- the transition state of the gas-phase protolysis Hf(CH3O)3(NH2) + NH3 → Hf(CH3O)2(NH2)2 + CH3OH, singlet path: ωB97X-D3(BJ) abs(ν_imag) 844 1/cm, Hirshfeld charge of the first reactant fragment -0.01 e
- InGaZnO4 in the amorphous state, hydroxyl's O at interstitial H (charge +1): LAK with a full core hole on r2SCAN geometries (remark: such values missed their lab check; a learned potential made the glass; some sites aren't minima in HSE06; some sites include a lasting rearrangement of the glass) mean O K-edge absorption onset over 66 sites (cross-section threshold 0.25 Mb, 1 eV broadening, calibrated to the measured ZnO peak) 533.59 eV, minimum O K-edge absorption onset over 66 sites (cross-section threshold 0.25 Mb, 1 eV broadening, calibrated to the measured ZnO peak) 532.44 eV, max E_onset of the O K edge (66 sites, σ_abs = 0.25 Mb, broadening 1 eV, aligned to exp. ZnO peak) 534.47 eV, variability (1 SD) of the O K-edge absorption threshold across 66 sites 0.39 eV